DFT results

Compound & System & Theory & Remark & P.E. w.r.t. the resting slab and a non-interacting projectile [eV] \\
\hline
Si(100)-(2×1):H with one H per dimer Si atom & one impact of a neutral 50 eV Ar atom, incident at 55° from the normal, on a line that passes 1.74 Å from H 1.4 Å above the top and 0.54 Å from H 1.4 Å above the top, slab at 0 K, at the moment of the greatest force on the projectile & RPBE on r2SCAN geometries & not checked against measurements; one trajectory, not a mean & 11.69 \\
fluorinated monoclinic HfO₂(1̄11) at a coverage of 18.3 F nm⁻² & one impact of a neutral 25 eV He atom, θ = 0°, impact point 0.1 Å from the uppermost Hf atom, impact parameter 0.54 Å to an F at +1.8 Å and 0.10 Å to an Hf at 0 Å relative to the top, Ts = 0 K, at the instant of maximum projectile force & r2SCAN+rVV10 on r2SCAN geometries & not checked against measurements; one trajectory, not a mean & 14.36 \\
Cl-terminated Si₀.₅Ge₀.₅(100)-(2×1) (one Cl per dimer atom) & one impact of a neutral 50 eV Ar atom, θ = 0°, impact point 0.1 Å from the uppermost Si atom, impact parameter 0.64 Å to an Cl at +1.9 Å and 0.10 Å to an Si at 0 Å relative to the top, Ts = 0 K, at the instant of maximum projectile force & RPBE on r2SCAN geometries & not checked against measurements; one trajectory, not a mean & 20.68 \\
initially bare Cu(111) after adding 9.1 Cl per nm² & one impact of a neutral 25 eV Ar atom, θ = 0°, aim point 0.1 Å from the topmost Cu atom, impact parameters 1.83 Å to Cl at 1.6 Å above the top and 1.97 Å to Cl at 1.6 Å above the top, T = 0 K, at peak force on the projectile & RPBE on r2SCAN geometries & not checked against measurements; one trajectory, not a mean & 12.97 \\